Calculated properties

ordered Cd0.5Zn0.5Te (C2), Ag substitutional on Cd (site 2 of 3), 1 out of 9; r2SCAN; energy of substitution 1.42 eV
Ca2YCu4Ge4 (C2/m), Hf substitutional on Ca, 1 out of 6; PBEsol; energy of substitution -0.42 eV
BaSi2 (barium disilicide) (P4332), Sc substitutional on Ba, 1 out of 8; r2SCAN; energy of substitution 1.42 eV
Sc2InSe (R-3m), Ge substitutional on In, 1 out of 7; r²SCAN+SOC (remark: doubtful: it includes the strain energy of another functional's geometry); energy of substitution -0.73 eV
Sr2SnO4 (strontium orthostannate) (P42/ncm), Re substitutional on Sn, 1 out of 4; MACE-MPA-0 (machine-learned potential); energy of substitution 1.32 eV
CoNiSi (Pnma), Mg substitutional on Si, 1 out of 8; HSE06 (remark: doubtful: it includes the strain energy of another functional's geometry); energy of substitution -3.71 eV
BaAg2In2 (Cmme), Cs substitutional on Ba, 1 out of 6; r2SCAN; energy of substitution 1.81 eV
La6As2SbBi3 (P-1), Te substitutional on Bi (site 2 of 2), 1 out of 9; r2SCAN; energy of substitution -1.67 eV
Sr3SiO5 (tristrontium silicate) (I4/mcm), La substitutional on Sr (10-fold site), 1 out of 12; HSE06 (remark: doubtful: it includes the strain energy of another functional's geometry); energy of substitution 1.92 eV
Co2HfSi2 (I4/mmm), Cu substitutional on Co, 1 out of 10; PBEsol; energy of substitution 1.19 eV
CuSbTe (P213), I substitutional on Te, 1 out of 8; r2SCAN; energy of substitution 0.37 eV
ordered Sc0.75Ga0.25N (C2/m), Si substitutional on Ga, 1 out of 4; r2SCAN; energy of substitution -0.01 eV
ZrTi4 (C2/m), Sc substituting for Ti, 1 in 24; PET-OMat-S (machine-learned potential); energy of substitution 0.19 eV
MgMo2Si2 (P4/mbm), W substitutional on Mo, 1 out of 12; PBEsol; energy of substitution 0.64 eV
NiAs-type titanium monoselenide, Pb substitutional on Ti, 1 out of 18; r²SCAN+rVV10; energy of substitution 3.87 eV
Ta3W (P4/mmm), Hf substitutional on W, 1 out of 8; rVV10 (remark: doubtful: it includes the strain energy of another functional's geometry); energy of substitution 0.51 eV